Computed values

[r2SCAN+rVV10] TiSe(101̄0) [P6₃/mmc]/ScPd₃(111) [Pm3̄m] interface: work of separation = 2.05 J/m², shortest distance across = 2.44 Å, contact potential = -0.561 eV
[HSE06 with spin–orbit coupling] InP/InₓAl₁₋ₓAs (x = 0.875) heterojunction on a (110) InP substrate: electron barrier from the first layer into the second = -0.224 eV, hole barrier from the first layer into the second = -0.536 eV, computed first layer's gap = 1.38 eV, computed second layer's gap = 0.625 eV